ωB97M-V/SMD//B3LYP-D4 run on the second transition state in the aqueous cleavage of the Si-O bond of Si(OH)2(O⁻)-OSiH3 (a cluster model of SiO2 in an alkali) by acid hydrolysis with H3O⁺, 3 further explicit waters, etchant at 1 mol/L, associative path; at this point: 2 H transfers finished: WBI of the Si–O bond to the leaving group = 0.56, partial charge on the central Si from IAO population analysis = 1.86 e, IAO charge q(O) of the leaving atom = -1.04 e
ωB97M-V/SMD//B3LYP-D4 run on first intermediate in the aqueous cleavage of the Si-O bond of Si(OSi(OH)3)(OH)2-OSi(OH)3 (a cluster model of SiO2) by HF with H3O⁺, 3 further explicit waters, etchant at 1 mol/L, its parts already together, associative path; at this point: adduct finished: WBI of the Si–O bond to the leaving group = 0.68, partial charge on the central Si from IAO population analysis = 1.94 e, IAO charge q(O) of the leaving atom = -1.02 e, WBI(Si–F, new bond) = 0.49
ωB97M-V/SMD//B3LYP-D4 run on second transition state in the aqueous cleavage of the Si-O bond of SiF2-O in the ring SiF2O(SiH2O) (a cluster model of strained SiO2) by HF2⁻, 3 further explicit waters, etchant at 1 mol/L, associative path; at this point: 2 H transfers finished: WBI of the Si–O bond to the leaving group = 0.52, partial charge on the central Si from IAO population analysis = 1.96 e, IAO charge q(O) of the leaving atom = -1.09 e
ωB97M-V/SMD//B3LYP-D4 run on transition state in the aqueous cleavage of the Si-O bond of Si(OSiH3)2(CH3)-OSiH3 (a cluster model of a low-k organosilicate) by acetic acid, 3 further explicit waters, etchant at 1 mol/L, direct path with no adduct; at this point: Si-O forms, Si-O breaks and 4 H transfers finished: WBI of the Si–O bond to the leaving group = 0.52, partial charge on the central Si from IAO population analysis = 1.75 e, IAO charge q(O) of the leaving atom = -0.99 e, Wiberg index of the developing Si···O bond = 0.35
ωB97M-V/SMD//B3LYP-D4 run on the first transition state in the aqueous cleavage of the Si-O bond of Si(OSiH3)3-OH (a cluster model of SiO2) by H2F3⁻, 3 further explicit waters, etchant at 1 mol/L, associative path; at this point: Si-F forms and H transfer finished: WBI of the Si–O bond to the leaving group = 0.57, partial charge on the central Si from IAO population analysis = 1.91 e, IAO charge q(O) of the leaving atom = -0.79 e, Wiberg index of the developing Si···F bond = 0.20
ωB97M-V/SMD//B3LYP-D4 run on third transition state in the aqueous cleavage of the Si-O bond of SiF3-OGe(OH)3 (a cluster model of SiGe's oxide) by water (helped by H3PO4), 3 further explicit waters, etchant at 1 mol/L, associative path; at this point: Si-O breaks and H transfer finished: WBI of the Si–O bond to the leaving group = 0.71, partial charge on the central Si from IAO population analysis = 2.02 e, IAO charge q(O) of the leaving atom = -0.98 e
ωB97M-V/SMD//B3LYP-D4 run on the second transition state in the aqueous cleavage of the Si-O bond of Si(OSiH3)2(OH)-OSiH3 (a cluster model of SiO2) by acetic acid, 3 further explicit waters, etchant at 1 mol/L, associative path; at this point: H transfer finished: WBI of the Si–O bond to the leaving group = 0.47, partial charge on the central Si from IAO population analysis = 1.86 e, IAO charge q(O) of the leaving atom = -0.90 e
ωB97M-V/SMD//B3LYP-D4 run on third transition state in the aqueous cleavage of the Si-O bond of SiF2-O in the ring SiF2O(SiH2O)2 (a cluster model of strained SiO2) by H3PO4, 3 further explicit waters, etchant at 1 mol/L, associative path; at this point: Si-O breaks finished: WBI of the Si–O bond to the leaving group = 0.29, partial charge on the central Si from IAO population analysis = 2.01 e, IAO charge q(O) of the leaving atom = -0.87 e
ωB97M-V/SMD//B3LYP-D4 run on second intermediate in the aqueous cleavage of the Si-O bond of Si(OH)2F-OSiH3 (a cluster model of SiO2) by acetic acid, 3 further explicit waters, etchant at 1 mol/L, associative path; at this point: adduct finished: WBI of the Si–O bond to the leaving group = 0.42, partial charge on the central Si from IAO population analysis = 1.93 e, IAO charge q(O) of the leaving atom = -0.85 e
ωB97M-V/SMD//B3LYP-D4 run on INT2 for Si–O bond cleavage in Si(OSiH3)2Cl-OSiH3 (SiO2 cluster model) by aqueous HF2⁻, 3 further explicit waters, etchant at 1 mol/L, associative path; at this point: adduct finished: WBI of the Si–O bond to the leaving group = 0.43, partial charge on the central Si from IAO population analysis = 1.81 e, IAO charge q(O) of the leaving atom = -0.87 e, WBI(Si–F, new bond) = 0.60
ωB97M-V/SMD//B3LYP-D4 run on the first transition state in the aqueous cleavage of the Si-O bond of Si(CH3)(OH)2-OSiH3 (a cluster model of a low-k organosilicate) by HF2⁻ with NH4⁺, 3 further explicit waters, etchant at 1 mol/L, its parts already together, associative path; at this point: Si-F forms finished: WBI of the Si–O bond to the leaving group = 0.62, partial charge on the central Si from IAO population analysis = 1.80 e, IAO charge q(O) of the leaving atom = -1.01 e, Wiberg index of the developing Si···F bond = 0.21
ωB97M-V/SMD//B3LYP-D4 run on first intermediate in the aqueous cleavage of the Si-O bond of SiF3-OSiH3 (a cluster model of SiO2) by water (helped by NH3), 3 further explicit waters, etchant at 1 mol/L, associative path; at this point: adduct finished: WBI of the Si–O bond to the leaving group = 0.70, partial charge on the central Si from IAO population analysis = 2.02 e, IAO charge q(O) of the leaving atom = -1.03 e
ωB97M-V/SMD//B3LYP-D4 run on the second transition state in the aqueous cleavage of the Si-O bond of Si(OSiH3)F2-OSiH3 (a cluster model of SiO2) by F⁻ with NH4⁺, 3 further explicit waters, etchant at 1 mol/L, its parts already together, associative path; at this point: Si-O forms finished: WBI of the Si–O bond to the leaving group = 0.62, partial charge on the central Si from IAO population analysis = 1.96 e, IAO charge q(O) of the leaving atom = -1.00 e, Wiberg index of the developing Si···O bond = 0.10
ωB97M-V/SMD//B3LYP-D4 run on the intermediate in the aqueous cleavage of the Si-O bond of Si(OSiH3)2(CH3)-OSiH3 (a cluster model of a low-k organosilicate) by water (helped by H2SO4), 3 further explicit waters, etchant at 1 mol/L, its parts already together, associative path; at this point: adduct finished: WBI of the Si–O bond to the leaving group = 0.32, partial charge on the central Si from IAO population analysis = 1.77 e, IAO charge q(O) of the leaving atom = -0.84 e
ωB97M-V/SMD//B3LYP-D4 run on the first transition state in the aqueous cleavage of the Si-O bond of Si(OH)3-OSi(OH)3 (a cluster model of SiO2) by OH⁻, 2 further explicit waters, etchant at 1 mol/L, associative path; at this point: Si-O forms and H transfer finished: WBI of the Si–O bond to the leaving group = 0.67, partial charge on the central Si from IAO population analysis = 1.88 e, IAO charge q(O) of the leaving atom = -1.04 e, Wiberg index of the developing Si···O bond = 0.37
ωB97M-V/SMD//B3LYP-D4 run on first intermediate of Si–O bond scission in Si(OSiH3)2F-OSiH3 (SiO2 cluster model) by aqueous NH2O⁻, 3 further explicit waters, etchant at 1 mol/L, associative path; at this point: adduct finished: WBI of the Si–O bond to the leaving group = 0.55, partial charge on the central Si from IAO population analysis = 1.88 e, IAO charge q(O) of the leaving atom = -1.01 e
ωB97M-V/SMD//B3LYP-D4 run on 3rd TS of Si-O scission in SiO2 wet etching (etchant H3PO4, water solvent, cluster model Si(OSiH3)F2-OSiH3), 3 further explicit waters, etchant at 1 mol/L, associative path; at this point: Si-O breaks finished: WBI of the Si–O bond to the leaving group = 0.21, partial charge on the central Si from IAO population analysis = 2.02 e, IAO charge q(O) of the leaving atom = -0.86 e
ωB97M-V/SMD//B3LYP-D4 run on 2nd TS of Si-O scission in SiO2 wet etching (etchant H3PO4, water solvent, cluster model Si(OSiH3)(OH)F-OSiH3), 3 further explicit waters, etchant at 1 mol/L, associative path; at this point: H transfer finished: WBI of the Si–O bond to the leaving group = 0.47, partial charge on the central Si from IAO population analysis = 1.92 e, IAO charge q(O) of the leaving atom = -0.92 e
ωB97M-V/SMD//B3LYP-D4 run on fourth transition state in the aqueous cleavage of the Si-O bond of Si(OH)F2-OSiH3 (a cluster model of SiO2) by HF2⁻ with NH4⁺, 3 further explicit waters, etchant at 1 mol/L, its parts already together, associative path; at this point: H transfer finished: WBI of the Si–O bond to the leaving group = 0.43, partial charge on the central Si from IAO population analysis = 1.95 e, IAO charge q(O) of the leaving atom = -0.92 e
ωB97M-V/SMD//B3LYP-D4 run on second transition state in the aqueous cleavage of the Si-O bond of Si(OSiH3)(CH3)2-OSiH3 (a cluster model of a low-k organosilicate) by HF2⁻, 3 further explicit waters, etchant at 1 mol/L, associative path; at this point: Si-O breaks and H transfer finished: WBI of the Si–O bond to the leaving group = 0.33, partial charge on the central Si from IAO population analysis = 1.68 e, IAO charge q(O) of the leaving atom = -0.92 e
ωB97M-V/SMD//B3LYP-D4 run on Si(OH)3-OSiH3 cluster model of SiO2 at the second transition state of silicon–oxygen bond scission by NH2O⁻ in aqueous medium, 3 further explicit waters, etchant at 1 mol/L, associative path; at this point: Si-O breaks finished: WBI of the Si–O bond to the leaving group = 0.22, partial charge on the central Si from IAO population analysis = 1.88 e, IAO charge q(O) of the leaving atom = -1.06 e
ωB97M-V/SMD//B3LYP-D4 run on transition state in the aqueous cleavage of the Si-O bond of Si(CH3)3-OSi(OH)3 (a cluster model of a silylated oxide or low-k film) by water (helped by H2SO4), 3 further explicit waters, etchant at 1 mol/L, its parts already together, direct path with no adduct; at this point: Si-O forms, Si-O breaks and H transfer finished: WBI of the Si–O bond to the leaving group = 0.43, partial charge on the central Si from IAO population analysis = 1.52 e, IAO charge q(O) of the leaving atom = -0.84 e, Wiberg index of the developing Si···O bond = 0.18
ωB97M-V/SMD//B3LYP-D4 run on third transition state in the aqueous cleavage of the Si-O bond of Si(OH)2F-OSiH3 (a cluster model of SiO2) by acid hydrolysis with H3O⁺, 6 further explicit waters, etchant at 1 mol/L, associative path; at this point: 2 H transfers finished: WBI of the Si–O bond to the leaving group = 0.43, partial charge on the central Si from IAO population analysis = 1.92 e, IAO charge q(O) of the leaving atom = -0.92 e
ωB97M-V/SMD//B3LYP-D4 run on second transition state in the aqueous cleavage of the Si-O bond of SiH3-OSiH3 (a cluster model of hydrogen silsesquioxane) by HF2⁻, 3 further explicit waters, etchant at 1 mol/L, associative path; at this point: Si-O breaks and 2 H transfers finished: WBI of the Si–O bond to the leaving group = 0.30, partial charge on the central Si from IAO population analysis = 1.05 e, IAO charge q(O) of the leaving atom = -0.93 e
ωB97M-V/SMD//B3LYP-D4 run on first transition state in the aqueous cleavage of the Si-O bond of Si(OH)3-OH by HF2⁻ with NH4⁺, 3 further explicit waters, etchant at 1 mol/L, its parts already together, associative path; at this point: Si-F forms and H transfer finished: WBI of the Si–O bond to the leaving group = 0.71, partial charge on the central Si from IAO population analysis = 1.92 e, IAO charge q(O) of the leaving atom = -0.90 e, Wiberg index of the developing Si···F bond = 0.21
ωB97M-V/SMD//B3LYP-D4 run on second transition state in the aqueous cleavage of the Si-O bond of Si(OH)3-OGe(OH)3 (a cluster model of SiGe's oxide) by water, 3 further explicit waters, in pure water, associative path; at this point: 2 H transfers finished: WBI of the Si–O bond to the leaving group = 0.64, partial charge on the central Si from IAO population analysis = 1.86 e, IAO charge q(O) of the leaving atom = -0.98 e
ωB97M-V/SMD//B3LYP-D4 run on second transition state in the aqueous cleavage of the Si-O bond of Si(OH)3-OZr(OH)3 (a cluster model of a silicate of Zr) by acid hydrolysis with H3O⁺, 3 further explicit waters, etchant at 1 mol/L, associative path; at this point: H transfer finished: WBI of the Si–O bond to the leaving group = 0.58, partial charge on the central Si from IAO population analysis = 1.88 e, IAO charge q(O) of the leaving atom = -0.84 e
ωB97M-V/SMD//B3LYP-D4 run on third transition state for cleavage of the Si–O bond in the SiO2 cluster model Si(OH)F2-OSi(OH)3 by HF2⁻ in aqueous solution, 3 further explicit waters, etchant at 1 mol/L, associative path; at this point: H transfer finished: WBI of the Si–O bond to the leaving group = 0.41, partial charge on the central Si from IAO population analysis = 1.96 e, IAO charge q(O) of the leaving atom = -0.92 e
ωB97M-V/SMD//B3LYP-D4 run on intermediate in the aqueous cleavage of the Si-O bond of Si(CH3)(OH)2-OSi(OH)3 (a cluster model of a low-k organosilicate) by water, 3 further explicit waters, in pure water, associative path; at this point: adduct finished: WBI of the Si–O bond to the leaving group = 0.47, partial charge on the central Si from IAO population analysis = 1.78 e, IAO charge q(O) of the leaving atom = -1.02 e
ωB97M-V/SMD//B3LYP-D4 run on the first intermediate in the aqueous cleavage of the Si-O bond of SiF3-OSi(NH2)3 (a cluster model of silicon oxynitride) by HF2⁻, 3 further explicit waters, etchant at 1 mol/L, associative path; at this point: adduct finished: WBI of the Si–O bond to the leaving group = 0.66, partial charge on the central Si from IAO population analysis = 2.00 e, IAO charge q(O) of the leaving atom = -1.02 e
ωB97M-V/SMD//B3LYP-D4 run on second transition state in the aqueous cleavage of the Si-O bond of Si(NHSiH3)2(OH)-OSiH3 (a cluster model of silicon oxynitride) by water, 3 further explicit waters, in pure water, associative path; at this point: Si-O breaks and H transfer finished: WBI of the Si–O bond to the leaving group = 0.37, partial charge on the central Si from IAO population analysis = 1.77 e, IAO charge q(O) of the leaving atom = -0.93 e
ωB97M-V/SMD//B3LYP-D4 run on first transition state in the aqueous cleavage of the Si-O bond of Si(OSiH3)2(OCH3)-OSiH3 (a cluster model of SiO2) by acid hydrolysis with H3O⁺, 3 further explicit waters, etchant at 1 mol/L, associative path; at this point: Si-O forms and 2 H transfers finished: WBI of the Si–O bond to the leaving group = 0.73, partial charge on the central Si from IAO population analysis = 1.88 e, IAO charge q(O) of the leaving atom = -1.01 e, Wiberg index of the developing Si···O bond = 0.39